Computed values

r²SCAN run on baddeleyite-type HfO2, vacancy on the Hf sublattice (VHf), charge -4, atom: Hf with 7 O at 1.93 to 2.41 Å, 3.1 Å from the defect finished: ground-state Bader charge of Hf = 2.61 e, change in Hf Bader charge relative to the perfect crystal = -0.04 e
r2SCAN on r2SCAN+rVV10 geometries run on SiO2(101) (α-cristobalite, single SiOH: 4.9 nm⁻²), Hf atom (in C12H29HfO4; bonded to 4 O, and to 2 O of the surface) of reacted Hf(OiPr)4 (turned into C12H29HfO4 (with H from the slab, on O)), coverage 0.61 per nm² (remark: other products may be lower) finished: ground-state Bader charge of Hf = 2.64 e, Bader charge of Hf with the core hole (hole charge included) = 2.79 e, Bader electron gain ΔN of the adsorbate in response to core ionization (overestimates the transferred charge) = 0.21